Calculated properties

r2SCAN predicts that La4Ni2Ga5 (space group P2/m) has a hyperbolic window width of 0.00 eV and a mean imaginary part of the interband dielectric function from 800 to 2500 nm of 41.
r2SCAN gives BaPd2Zn2 (space group Fddd, #70) a hyperbolic window width of 0.00 eV and a mean imaginary part of the interband dielectric function from 800 to 2500 nm of 26.
r2SCAN gives YMgGa6 (space group P4/mmm, #123) a hyperbolic window width of 0.00 eV and a mean imaginary part of the interband dielectric function from 800 to 2500 nm of 65.
r2SCAN gives Hf2RuAu (space group P4/mmm, #123) a hyperbolic window width of 0.00 eV and a mean imaginary part of the interband dielectric function from 800 to 2500 nm of 29.